First-principles data

Compound	Space group	Case	Theory	Remark	Classical electron trapping barrier from configuration-coordinate potential energy curves, defect charge +2 before capture [eV]	Activation barrier for capture of an electron at charge +2, Marcus model [eV]	Classical hole trapping barrier from configuration-coordinate potential energy curves, defect charge +1 before capture [eV]	E_b (Marcus), hole capture, q = +1 [eV]
wurtzite GaN	P63mc	F on N's site next to Ge on Ga's site, net spin 1 μB at charge +2 and 0 μB at charge +1	r²SCAN	one charge is never the lowest (negative U); the pair isn't bound at some charges; such barriers missed their lab check, and real ones can be far lower	0.11	0.09	0.00	0.00